Simulation summary

r2SCAN+rVV10 predicts that the (011) surface of non-polar orthorhombic (Pbcn) ZrO2 (with water at a chemical potential of -1.5 eV from a free molecule's energy at 0 K, lowest termination found) (remark: not checked against measurements; the Pbcn crystal isn't quite a minimum) has a water coverage of 5.2 H2O per nm².